Calculated properties

MnAlCl6 (space group P1) was studied in r2SCAN+rVV10, where its maximum local magnetic moment equals 3.62 Bohr magnetons, its magnetic polarization J equals 0.00 T and its energy of the lowest non-ferromagnetic order relative to the ferromagnetic state equals -1 meV per magnetic atom.
Within band alignment in G0W0 (on r2SCAN's bands), a (001) slab of Ba$_2$MoO$_5$ (space group Pnma, #62) (remark: about 0.9 eV more on a face of like energy) is found to have a G₀W₀ ionization energy (IE) of the lowest-energy facet of 4.82 eV and a one-shot GW electron affinity at the most stable facet of 0.97 eV.